Simulation summary

According to HSE06 on r2SCAN geometries, an O atom (bonded to 2 In and 1 Ga; to 3 In and 1 Ga without the defect; 2.84 Å from the defect) at an O vacancy holding one H (charge -1; as H on metal; the missing O was bonded to 2 In and 1 Ga; nearest metals In at 2.0 Å, In at 2.0 Å, In at 3.4 Å, In at 3.4 Å and In at 3.5 Å) in amorphous InGaO_x (In/Ga = 3/1) (remark: such values missed their lab check; a learned potential made the glass; metals trap two of the electrons, and in HSE06 such forms are almost never as stable as charge +1) has a quadrupole coupling C_Q of ¹⁷O of 4.85 MHz.